Compound & Space group & Theory & ΔHf [eV atom⁻¹] \\
\hline
ZrAuSn & P-6m2 & r2SCAN & -0.47 \\